{"formula": "rhombohedral C7Ta4Zr3", "sg": "R3m, No. 160", "xc": "MACE-MPA-0 (machine-learned potential)", "elastic stiffness constant C44 [GPa]": 227.1, "ν_VRH": 0.238, "polycrystalline P-wave velocity [km s⁻¹]": 7.519, "aggregate shear-wave velocity VS [km s⁻¹]": 4.409, "θD from the mean sound velocity [K]": 637.0}
{"formula": "tetragonal Bi2GaIn2P", "sg": "I-4m2, No. 119", "case": "on the lattice of In2GaPSb2", "xc": "MACE-MPA-0 (machine-learned potential)", "elastic stiffness constant C44 [GPa]": 21.35, "ν_VRH": 0.403, "polycrystalline P-wave velocity [km s⁻¹]": 3.441, "aggregate shear-wave velocity VS [km s⁻¹]": 1.386, "θD from the mean sound velocity [K]": 149.4}
{"formula": "tetragonal Hf3Mn4Ta", "sg": "P4/mmm, No. 123", "xc": "MACE-MPA-0 (machine-learned potential)", "elastic stiffness constant C44 [GPa]": 80.48, "ν_VRH": 0.266, "polycrystalline P-wave velocity [km s⁻¹]": 4.704, "aggregate shear-wave velocity VS [km s⁻¹]": 2.655, "θD from the mean sound velocity [K]": 353.2}
{"formula": "Ta4Ni", "sg": "I4/m", "xc": "MACE-MPA-0 (machine-learned potential)", "elastic stiffness constant C44 [GPa]": 46.78, "ν_VRH": 0.397, "polycrystalline P-wave velocity [km s⁻¹]": 3.910, "aggregate shear-wave velocity VS [km s⁻¹]": 1.615, "θD from the mean sound velocity [K]": 212.9}
{"formula": "tetragonal S4SnW", "sg": "P-4m2, No. 115", "xc": "PET-OMat-S (machine-learned potential)", "elastic stiffness constant C44 [GPa]": 32.09, "ν_VRH": 0.271, "polycrystalline P-wave velocity [km s⁻¹]": 4.116, "aggregate shear-wave velocity VS [km s⁻¹]": 2.308, "θD from the mean sound velocity [K]": 275.7}
{"formula": "hexagonal Co2In4Y3", "sg": "P-6, No. 174", "xc": "PET-OMat-S (machine-learned potential)", "elastic stiffness constant C44 [GPa]": 54.28, "ν_VRH": 0.285, "polycrystalline P-wave velocity [km s⁻¹]": 4.114, "aggregate shear-wave velocity VS [km s⁻¹]": 2.257, "θD from the mean sound velocity [K]": 267.9}
{"formula": "rhombohedral Ga3IrNb2", "sg": "R-3m, No. 166", "xc": "PET-OMat-S (machine-learned potential)", "elastic stiffness constant C44 [GPa]": 88.35, "ν_VRH": 0.293, "polycrystalline P-wave velocity [km s⁻¹]": 5.098, "aggregate shear-wave velocity VS [km s⁻¹]": 2.757, "θD from the mean sound velocity [K]": 364.6}
{"formula": "tetragonal AlPo2Tl", "sg": "I4/mcm, No. 140", "xc": "PET-MAD-S 1.6 (machine-learned potential)", "elastic stiffness constant C44 [GPa]": 12.57, "ν_VRH": 0.289, "polycrystalline P-wave velocity [km s⁻¹]": 2.214, "aggregate shear-wave velocity VS [km s⁻¹]": 1.206, "θD from the mean sound velocity [K]": 122.8}
{"formula": "rhombohedral Ge3SSe4Sn2", "sg": "R3m, No. 160", "xc": "MACE-MPA-0 (machine-learned potential)", "elastic stiffness constant C44 [GPa]": 15.43, "ν_VRH": 0.295, "polycrystalline P-wave velocity [km s⁻¹]": 2.883, "aggregate shear-wave velocity VS [km s⁻¹]": 1.555, "θD from the mean sound velocity [K]": 177.2}
{"formula": "tetragonal In4La2Pb2Rh", "sg": "I4/mmm, No. 139", "xc": "MACE-MPA-0 (machine-learned potential)", "elastic stiffness constant C44 [GPa]": 21.40, "ν_VRH": 0.295, "polycrystalline P-wave velocity [km s⁻¹]": 3.435, "aggregate shear-wave velocity VS [km s⁻¹]": 1.852, "θD from the mean sound velocity [K]": 204.0}
{"formula": "Na3Ag3Bi2", "sg": "R-3m", "xc": "MACE-MPA-0 (machine-learned potential)", "elastic stiffness constant C44 [GPa]": 9.66, "ν_VRH": 0.306, "polycrystalline P-wave velocity [km s⁻¹]": 2.572, "aggregate shear-wave velocity VS [km s⁻¹]": 1.361, "θD from the mean sound velocity [K]": 150.0}
{"formula": "rhombohedral CsLaOTe", "sg": "R3m, No. 160", "xc": "SevenNet-0 (machine-learned potential)", "elastic stiffness constant C44 [GPa]": 11.24, "ν_VRH": 0.327, "polycrystalline P-wave velocity [km s⁻¹]": 3.003, "aggregate shear-wave velocity VS [km s⁻¹]": 1.523, "θD from the mean sound velocity [K]": 160.4}
{"formula": "B2 VRu", "sg": "Pm-3m", "case": "started as CsCl type", "xc": "DFT (LDA)", "elastic stiffness constant C44 [GPa]": 109.2, "ν_VRH": 0.370, "polycrystalline P-wave velocity [km s⁻¹]": 6.349, "aggregate shear-wave velocity VS [km s⁻¹]": 2.887, "θD from the mean sound velocity [K]": 413.8}
{"formula": "AgAu5P", "sg": "P4/mmm", "xc": "PET-OMat-S (machine-learned potential)", "elastic stiffness constant C44 [GPa]": 15.21, "ν_VRH": 0.432, "polycrystalline P-wave velocity [km s⁻¹]": 3.007, "aggregate shear-wave velocity VS [km s⁻¹]": 1.040, "θD from the mean sound velocity [K]": 133.7}
{"formula": "Nb2Ir3Co3", "sg": "P-6m2", "xc": "PET-OMat-S (machine-learned potential)", "elastic stiffness constant C44 [GPa]": 105.4, "ν_VRH": 0.284, "polycrystalline P-wave velocity [km s⁻¹]": 5.467, "aggregate shear-wave velocity VS [km s⁻¹]": 3.004, "θD from the mean sound velocity [K]": 414.9}
{"formula": "trigonal CoMn2Ni5", "sg": "P3m1, No. 156", "xc": "MEAM (force field)", "elastic stiffness constant C44 [GPa]": 64.37, "ν_VRH": 0.310, "polycrystalline P-wave velocity [km s⁻¹]": 5.719, "aggregate shear-wave velocity VS [km s⁻¹]": 3.000, "θD from the mean sound velocity [K]": 445.0}
{"formula": "tetragonal CClN", "sg": "I4mm, No. 107", "case": "at 1.5 GPa", "xc": "r2SCAN+D3(BJ)", "elastic stiffness constant C44 [GPa]": -3.50}
{"formula": "TlPtAsO6", "sg": "P312", "xc": "MACE-MPA-0 (machine-learned potential)", "elastic stiffness constant C44 [GPa]": 31.06, "ν_VRH": 0.303, "polycrystalline P-wave velocity [km s⁻¹]": 4.381, "aggregate shear-wave velocity VS [km s⁻¹]": 2.329, "θD from the mean sound velocity [K]": 334.4}
{"formula": "MnFeCoNi", "sg": "R3m", "xc": "MEAM (force field)", "elastic stiffness constant C44 [GPa]": 57.78, "ν_VRH": 0.337, "polycrystalline P-wave velocity [km s⁻¹]": 5.711, "aggregate shear-wave velocity VS [km s⁻¹]": 2.833, "θD from the mean sound velocity [K]": 419.2, "observed": "MnFeCoNi (Fm-3m): Poisson's ratio = 0.22 (polycrystal)"}
{"formula": "tetragonal Al3Fe4Mn", "sg": "P4/mmm, No. 123", "xc": "PET-OMat-S (machine-learned potential)", "elastic stiffness constant C44 [GPa]": 142.7, "ν_VRH": 0.266, "polycrystalline P-wave velocity [km s⁻¹]": 6.855, "aggregate shear-wave velocity VS [km s⁻¹]": 3.869, "θD from the mean sound velocity [K]": 566.3}
{"formula": "tetragonal BiS3Y4", "sg": "I4/mmm, No. 139", "xc": "PET-OMat-S (machine-learned potential)", "elastic stiffness constant C44 [GPa]": 19.12, "ν_VRH": 0.301, "polycrystalline P-wave velocity [km s⁻¹]": 4.672, "aggregate shear-wave velocity VS [km s⁻¹]": 2.494, "θD from the mean sound velocity [K]": 287.5}
{"formula": "tetragonal Ca4MgSr", "sg": "P4/mmm, No. 123", "xc": "MACE-MPA-0 (machine-learned potential)", "elastic stiffness constant C44 [GPa]": 16.34, "ν_VRH": 0.268, "polycrystalline P-wave velocity [km s⁻¹]": 4.165, "aggregate shear-wave velocity VS [km s⁻¹]": 2.344, "θD from the mean sound velocity [K]": 225.9}
{"formula": "trigonal N2TaV", "sg": "P-3m1, No. 164", "xc": "MACE-MPA-0 (machine-learned potential)", "elastic stiffness constant C44 [GPa]": 104.6, "ν_VRH": 0.322, "polycrystalline P-wave velocity [km s⁻¹]": 6.661, "aggregate shear-wave velocity VS [km s⁻¹]": 3.417, "θD from the mean sound velocity [K]": 529.7}
{"formula": "tetragonal GeO4Sn", "sg": "I41/amd, No. 141", "xc": "rigid-ion Morse (force field)", "elastic stiffness constant C44 [GPa]": 59.57, "ν_VRH": 0.364, "polycrystalline P-wave velocity [km s⁻¹]": 6.756, "aggregate shear-wave velocity VS [km s⁻¹]": 3.122, "θD from the mean sound velocity [K]": 461.4}